Task: estimate the DFT-r2SCAN result for SnSrP [P4/nmm, no. 129].
Answer: density of states within about 0.2 eV of the Fermi level 0.263 states/eV per atom, Drude plasma energy (mean over directions) 4.109 eV, Drude plasma energy (in the basal plane) 4.869 eV, Drude plasma energy (along c) 1.801 eV, resistivity times mean free path, ρλ (mean over directions) 26.52 10⁻¹⁶ Ω m² and resistivity times mean free path, ρλ (in the basal plane) 19.73 10⁻¹⁶ Ω m²

Q: What does DFT-HSE06 give for Al5Ni4Pt [P4/mmm, no. 123]?
A: The density of states within about 0.2 eV of the Fermi level is 0.299 states/eV per atom.

Q: What does DFT-r2SCAN give for Cu3Hg2S3Te2 [R3m, no. 160]?
A: The density of states within about 0.2 eV of the Fermi level is 0.610 states/eV per atom.

Task: estimate the DFT (LDA) result for AlCu2BaS4 [I-42m, no. 121].
Answer: density of states within about 0.2 eV of the Fermi level 0.487 states/eV per atom